Compound	Symmetry	Functional	Remark	Result	experiment
hafnium nickel copper silicide HfNiCuSi2	P4/nmm	r2SCAN	-	theoretical density 8.65 g/cm³; energy relative to competing phases 15 meV atom⁻¹; E_coh 5.45 eV/atom; density of states at the Fermi level 0.37 per eV per atom	-
tin fluoride SnF4	Fdd2	r2SCAN+rVV10	-	theoretical density 5.06 g/cm³; E_coh 4.03 eV/atom	SnF4 (I4/mmm): cohesive energy 3.69 eV per atom (heats of formation); SnF4 (tetragonal, I4/mmm): density 4.78 g/cm³
crystal of MoSe2 grown at anion share 0.85 and a temperature of 700 °C, with niobium doping of 10^20.3 per cm³	-	r2SCAN	in holes, at the solubility limit	log10 of the doping limit in cm⁻³ 20.54	-
lithium scandium oxide LiScO2	I4_1/amd	NEVPT2	-	⁴A2→⁴T2 transition energy of Cr³⁺ 1.99 eV; position of the Cr³⁺ ⁴T_1(⁴F) absorption band 3.02 eV	-
Pd6SiAs2	P-62m	r2SCAN	-	volume per atom 15.0 Å³ per atom	-
SrSiF6	R-3m	r2SCAN	-	volume per atom 11.6 Å³ per atom	-
Rh6PbGe4	P-6m2	r2SCAN	-	volume per atom 15.6 Å³ per atom	-
BaPd2Si	Pmmn	r2SCAN	-	total magnetic moment per atom 0.00 μB/atom	-